At the r2SCAN+rVV10 level, a surface Zn atom (bonded to 4 O, and to F of the adsorbate; 1.0 Å below the adsorbate-free surface's top heavy atom) beside reacted NF3 (split into NO (with O from the slab, on O) and 3 × F (on Zn)) on hydroxylated wurtzite ZnO(0001), with 5.6 bridging OH per nm² (coverage 0.92 per nm²) (remark: the slab has an unscreened polarization field; other products may be lower) shows a shortest bond length Zn-O of 2.07 Å, a longest bond length Zn-O of 2.17 Å and a bond length Zn-F (to the adsorbate) of 2.13 Å. According to HISS, a near-interface Si vacancy in HfO₂/Si(001) (3.0 Å into the Si from interface 2, the lower (001) face of Si against HfO2, at a site bonded to 4 Si, Fermi level at the VBM of Si, against Si) (remark: one site in one model; not converged with the cell's size; not checked against measurements) has a formation energy (charge +2) of 3.46 eV. According to optB86b-vdW on r2SCAN geometries, a Ca substitutional on Ti (CaTi) in orthorhombic Si1 Ti1 in No. 62 (remark: not checked against measurements) has a solution energy (against bulk Ca and bulk Ti) of 2.16 eV. At the ωB97M-V//ωB97X-D3(BJ) level, the exit-channel complex of the gas-phase GaH₂(C₂H₅) + BH₃ → GaH₃ + BH₂CH₂CH₃ ligand exchange (multiplicity: singlet) (remark: not checked against measurements) shows an enthalpy at 298 K relative to the separated reactants of -142.4 kJ/mol.